Calculated properties

Compound; Symmetry; Method; Real relative permittivity (n² − k²) at 633 nm; Im(ε) at 633 nm
Ba2Zn3; Cmcm; r²SCAN; -11; 7.7
orthorhombic BaSn4; Cmcm; r²SCAN; -18; 19
hexagonal YCo4Al; P-6m2; r²SCAN; -8.2; 19
orthorhombic TaNb14Rh; Cmmm; r²SCAN; -8.8; 24
BaPdAuBi2; P21/m; r2SCAN+rVV10; -0.68; 13
tetragonal TiNbMo; I4mm; r²SCAN; -0.45; 28
monoclinic CaMgZn; P21/c; r²SCAN; -16; 9.8
monoclinic Ca4RhGa; C2/c; r²SCAN; -6.5; 12
monoclinic In2GaBi; P21/m; r2SCAN+rVV10; -31; 25
tetragonal CeCoPH; P4/nmm; r²SCAN; 6.9; 20
tetragonal NiIrIn2; P4/mmm; r²SCAN; -0.50; 11
orthorhombic Cu2AsS3; Cmc21; r²SCAN; 5.2; 1.4
monoclinic Y6BiP2Se3; C2/m; r2SCAN+rVV10; 4.0; 4.0
Y3RhIr2InSn2; Amm2; r²SCAN; 5.5; 13
Y6IrAg5; Cmmm; r²SCAN; -3.1; 8.3
monoclinic BaBiAs; C2/m; r2SCAN+rVV10; 4.0; 11
monoclinic MoNiRu; P21/m; r²SCAN; 1.8; 42
rhombohedral Ba3Mg2Al7; R-3m; r²SCAN; -6.5; 25
rhombohedral Sc4Pd3Au; R-3m; r²SCAN; -5.1; 5.2
hexagonal MgNi2Zn3; P6/mmm; r²SCAN; -0.83; 13
monoclinic CaIn3Bi2; C2/c; r2SCAN+rVV10; -20; 27
tetragonal ZrIr2Zn; P4/mmm; r²SCAN; 10; 29
tetragonal Zr6ZnGa; P4/mmm; r²SCAN; -4.5; 23
A15 Mo3Ge; -; r²SCAN; 8.2; 32
CuAl; Pmma; r²SCAN; -5.3; 46
tetragonal Ta4Nb3Zn; P4/mmm; r²SCAN; -6.6; 21
orthorhombic Mg3Ag2Zn9; Immm; r²SCAN; -24; 22
tetragonal MoCr2PtN; P4/mmm; r²SCAN; -1.2; 21
monoclinic La8CuSn2; C2/m; r²SCAN; -4.5; 19
tetragonal ScCoPt2; P4/mmm; r²SCAN; 16; 27
rhombohedral NiTeSe2; R-3m; r²SCAN; -5.5; 15
rhombohedral AgCu3S3; R-3; r²SCAN; 0.94; 0.63